Computed values

Q: What does LDA (VWN) give for a Re-on-Sc substitution (ReSc) in rock-salt ScN (12.5% Re)?
A: The density of states N(E) averaged over approximately EF ± 0.4 eV is 0.258 states/eV per atom.

Q: What does DFT-PBEsol give for a neutral Cr-on-W antisite in WCr2 (Fd-3m) (24-atom cell)?
A: The density of states N(E) averaged over approximately EF ± 0.4 eV is 1.275 states/eV per atom, the near-EF spin polarization is 1.23 %, the total spin magnetic moment of the cell is 3.03 Bohr magnetons and the highest spin moment of any atom is 1.887 Bohr magnetons.